Compound; Symmetry; Case; Method; Remark; Result
TaNbCN; Cm; +2.4% uniaxial strain along [100]; PBE; -; volume 11.4 Å³ per atom
In5P3As2; Cm; -; r2SCAN; -; hole mass (harmonic mean over directions) 0.116 m_e
Al3N2P; P3m1; -; MACE-MPA-0 (machine-learned potential); without LO-TO splitting; highest zone-center phonon frequency 707 cm⁻¹
TaNbVN3; P-6; +1% biaxial strain in the (11-20) plane; PBEsol; -; strain normal to the (11-20) plane -0.705 %
SrCaHf2O6; I-42m; -3.6% biaxial strain in the (001) plane; PET-MAD-S 1.6 (machine-learned potential); -; "energy relative to the unstrained cell 36.44 meV/atom; mean in-plane stress, positive in tension -12.97 GPa"
YHgV3O8; Cmc21; -; PBE+U; -; "lattice constant a 6.138 Å; lattice constant b 10.61 Å; lattice constant c 10.38 Å"
HfZrSnSe6; -; sheet; LDA; -; electron affinity 5.57 eV
Ti4CoNi3Si4; Pm; +1% biaxial strain in the (001) plane; PBE; -; "longest distance from Si to its first shell of neighbours 2.663 Å; strain normal to the (001) plane -0.736 %"
TiMoCo; Ima2; -; r2SCAN; -; formation energy -0.08 eV per atom
Ga2S2Se; P-3m1; -; LDA; -; density of states within about 0.2 eV of the Fermi level 0.462 states/eV per atom
Sn3GeSi2N8; Pm; +0.75% biaxial strain in the (010) plane; PET-OMat-S+D3(BJ) (machine-learned potential); -; "energy relative to the unstrained cell 1.478 meV/atom; mean in-plane stress, positive in tension 2.257 GPa"
LiScN2Br2; P21/c; -; PBE; -; formation energy -1.11 eV per atom